Simulation summary

We ran r²SCAN+D3(BJ) on rhombohedral BiO6Sr3 (space group R-3) (+1% uniaxial deformation along [0001]) (remark: doubtful: the average over energy may be far from the value at the Fermi level itself, and can even change the other way) and found that its density of states within about 0.2 eV of the Fermi energy is 1.160 states/eV per atom.
When cubic HgIr7 (space group Fm-3m) (-0.5% equibiaxial strain in (111)) is calculated with MS2, the density of states within about 0.2 eV of the Fermi energy is 0.988 states/eV per atom, the strain energy per atom is 1.645 meV per atom and the average of the two in-plane principal stresses (tension taken as positive) is -3.582 GPa.
When cubic Co7Pt (space group Fm-3m) (+2% equibiaxial strain in (001)) is calculated with r2SCAN, the density of states within about 0.2 eV of the Fermi energy is 0.810 states/eV per atom, the spin polarization near EF is -67.47 %, the highest spin magnetic moment among all atomic sites is 2.000 μ_B and the average of the two in-plane principal stresses (tension taken as positive) is 3.734 GPa.
We ran r2SCAN on tetragonal Au2In2Sn3 (space group I4/mmm) and found that its density of states within about 0.2 eV of the Fermi energy is 0.385 states/eV per atom.
We ran LDA on Ta2NbN3 (space group P-6) and found that its density of states within about 0.2 eV of the Fermi energy is 0.115 states/eV per atom.
When monoclinic Ba3Ga4Si2 (space group C2/m) is calculated with r²SCAN-L, the density of states within about 0.2 eV of the Fermi energy is 0.438 states/eV per atom.
We ran PBEsol on tetragonal OSe4Y5 (space group I4/m) and found that its density of states within about 0.2 eV of the Fermi energy is 0.523 states/eV per atom.
When tetragonal AlCo3Mo2 (space group P4/mmm) (constrained to the Ti3Mo2Al lattice) is calculated with r2SCAN, the density of states within about 0.2 eV of the Fermi energy is 0.517 states/eV per atom, the spin polarization near EF is 44.01 %, the arithmetic mean of the Voigt and Reuss shear moduli is 50.27 GPa, the polycrystalline Young's modulus (Hill) is 117.2 GPa, the elastic stiffness c11 is 96.47 GPa and the elastic stiffness c12 is 34.40 GPa.